Computed values

Rb4NaGeO3(NH)(NH2) (P-1), gap: HSE06, wavelength: 589, thickness: 500 by an independent-particle absorption spectrum (r2SCAN, shifted to HSE06's gap) → theoretical absorption onset relative to the band gap 0.54 eV, index of refraction at 589 nm 1.68, optical anisotropy Δn (589 nm) 0.041
SrHgSb2O7 (Imma), gap: G0W0, wavelength: 589, thickness: 500 by an independent-particle absorption spectrum (r2SCAN, shifted to G0W0's gap) → theoretical absorption onset relative to the band gap 0.91 eV, index of refraction at 589 nm 1.97, optical anisotropy Δn (589 nm) 0.056
chalcopyrite lithium indium selenide (I-42d), gap: G0W0, wavelength: 589, thickness: 500 by an independent-particle absorption spectrum (r2SCAN, shifted to G0W0's gap) → theoretical absorption onset relative to the band gap 0.06 eV, index of refraction at 589 nm 2.36, optical anisotropy Δn (589 nm) 0.010 [lab value: LiInSe2 (Pna21): refractive index 2.339 (single crystal, at 1000 nm, middle principal value, as-grown crystal, n_Y)]
ThNI (thorium nitride iodide) (P4/nmm), gap: G0W0, wavelength: 589, thickness: 500 by an independent-particle absorption spectrum (r2SCAN, shifted to G0W0's gap) → theoretical absorption onset relative to the band gap 0.84 eV, index of refraction at 589 nm 2.38, optical anisotropy Δn (589 nm) 0.105
CuAs2 (P2_1/c), gap: HSE06, wavelength: 589, thickness: 500 by an independent-particle absorption spectrum (r2SCAN, shifted to HSE06's gap) → theoretical absorption onset relative to the band gap 0.15 eV, index of refraction at 589 nm 5.11, optical anisotropy Δn (589 nm) 0.889
FeO (Immm), gap: HSE06, wavelength: 589, thickness: 500 by an independent-particle absorption spectrum (r2SCAN+U, shifted to HSE06's gap) → theoretical absorption onset relative to the band gap 1.19 eV, index of refraction at 589 nm 2.26, optical anisotropy Δn (589 nm) 0.063 [lab value: FeO (wüstite, Fm-3m): refractive index 2.32 (at 589 nm)]
SrCaCrTiO6 (Pc), gap: own, wavelength: 589, thickness: 500 by r2SCAN+U → theoretical absorption onset relative to the band gap 0.24 eV, theoretical Kane energy E_P of the lowest direct interband transition 0.00 eV, index of refraction at 589 nm 2.71, optical anisotropy Δn (589 nm) 0.290
Cu10W8O29 (C2/m), gap: HSE06, wavelength: 589, thickness: 500 by an independent-particle absorption spectrum (r2SCAN, shifted to HSE06's gap) → theoretical absorption onset relative to the band gap 0.41 eV, index of refraction at 589 nm 2.53, optical anisotropy Δn (589 nm) 0.087
Sr2SnI3 (P-3m1), gap: HSE06, wavelength: 589, thickness: 500 by an independent-particle absorption spectrum (r2SCAN+rVV10, shifted to HSE06's gap) → theoretical absorption onset relative to the band gap 0.65 eV, index of refraction at 589 nm 2.66, optical anisotropy Δn (589 nm) 0.343
TiMoO4F2 (P2_1/m), gap: HSE06, wavelength: 589, thickness: 500 by an independent-particle absorption spectrum (r2SCAN+rVV10, shifted to HSE06's gap) → theoretical absorption onset relative to the band gap 0.28 eV, index of refraction at 589 nm 2.22, optical anisotropy Δn (589 nm) 0.210